With r2SCAN+rVV10//rev-vdW-DF2, we obtain for N₂H₄(ads) on Ru(101̄5) with an initial acetylacetonate coverage of 1.8 per nm² (1.69 nm² cell, acac: acetylacetonate) (remark: the same calculation in rev-vdW-DF2 missed its lab check on clean surfaces) an adsorption energy E_ads (negative = bound) of -2.81 eV.
Calculations on Ir(CH₂CHCH₂)(CO)₃ on CH₂CHCH₂-precovered Ir(111) (3.1 CH₂CHCH₂/nm²) (1.61 nm² cell) with optB88-vdW//rev-vdW-DF2 (remark: the same calculation in rev-vdW-DF2 missed its lab check on clean surfaces; a bond is so stretched that an adsorbate may be little more than its pieces; a ligand is bound by another atom than usual) yield an adsorption energy E_ads (negative = bound) of -2.83 eV.